{"compound": "wurtzite magnesium telluride(11-20) surface", "space_group": "P6_3mc", "system": "terminated by MgTe over MgTe, from the bulk band edges", "method": "HSE06", "conduction band minimum below the vacuum level [eV]": 3.00}
{"compound": "NaMoSbO5(100) surface", "space_group": "P2_1/c", "system": "terminated by Sb over O, from the bulk band edges", "method": "r²SCAN", "conduction band minimum below the vacuum level [eV]": 2.20}
{"compound": "strontium molybdenum oxide Sr3MoO6", "space_group": "R-3", "system": "(21-34)-oriented surface, terminated by Sr over SrO6, Sr and 2 Mo, from the bulk band edges", "method": "HSE06", "conduction band minimum below the vacuum level [eV]": 1.80}
{"compound": "C24H32CuN4O6(011) surface", "space_group": "P-1", "system": "terminated by H (out of 3 H) over 2 H (out of 3 H) and 2 H, from the bulk band edges", "method": "HSE06", "conduction band minimum below the vacuum level [eV]": 2.09}
{"compound": "Cd2Si2AsP3", "space_group": "C2", "system": "(11-1) surface, ending in P over CdSi, from the bulk band edges", "method": "HSE06", "conduction band minimum below the vacuum level [eV]": 3.74}
{"compound": "In2SnTe", "space_group": "I-42d", "system": "(110) surface, ending in In over SnTe, from the bulk band edges", "method": "HSE06", "conduction band minimum below the vacuum level [eV]": 4.39}
{"compound": "Sn4(C2O4)(PO4)2", "space_group": "P21/c", "system": "(010) surface, ending in O (out of CO) over Sn, O (out of SnO), O, P, O, Sn (out of SnO), C (out of CO), 4 O, CO, Sn, SnO, O, O, P, P, O, O, SnO, Sn, CO and 4 O, from the bulk band edges", "method": "HSE06", "conduction band minimum below the vacuum level [eV]": 3.21}
{"compound": "ordered PbZr0.25Ti0.75O3(310) surface", "space_group": "I4mm", "system": "terminated by a half layer of O over Pb2Ti2O2, from the bulk band edges", "method": "HSE06", "conduction band minimum below the vacuum level [eV]": 3.20}
{"compound": "CuBSeS(011) surface", "space_group": "I2_12_12_1", "system": "terminated by S over B, from the bulk band edges", "method": "HSE06", "conduction band minimum below the vacuum level [eV]": 3.47}
{"compound": "Ba3Sn2", "space_group": "P43212", "system": "(102) surface, ending in Ba over Ba and 2 Ba, from the bulk band edges", "method": "r²SCAN", "conduction band minimum below the vacuum level [eV]": 1.61}
{"compound": "CuAlTeSe(110) surface", "space_group": "I2_12_12_1", "system": "terminated by CuAlSe2 over CuAlTe2, from the bulk band edges", "method": "HSE06", "conduction band minimum below the vacuum level [eV]": 3.86}
{"compound": "Ca3SiN3F(001) surface", "space_group": "C2/c", "system": "terminated by CaF over N, from the bulk band edges", "method": "r²SCAN", "remark": "The ionisation energy lies outside the usual range, so it may be wrong", "conduction band minimum below the vacuum level [eV]": -1.45}
{"compound": "Lu2Cu(SO4)2(TeO3)2", "space_group": "P-1", "system": "(01-1) surface, ending in O over O, half a plane of S, O, O and Lu, from the bulk band edges", "method": "HSE06", "conduction band minimum below the vacuum level [eV]": 5.92}
{"compound": "dirubidium tungstate (Rb2WO4)", "space_group": "C2/m", "system": "(001)-oriented surface, terminated by O over O and Rb, from the bulk band edges", "method": "HSE06", "conduction band minimum below the vacuum level [eV]": 1.35}
{"compound": "titanium tin sulfide TiSnS3", "space_group": "Pnma", "system": "(101)-oriented surface, terminated by Sn over S and S, from the bulk band edges", "method": "HSE06", "conduction band minimum below the vacuum level [eV]": 4.13}
{"compound": "Cu2BeSiS4(001) surface", "space_group": "I-42m", "system": "terminated by a half layer of Cu over 2 S, from the bulk band edges", "method": "HSE06", "conduction band minimum below the vacuum level [eV]": 2.29}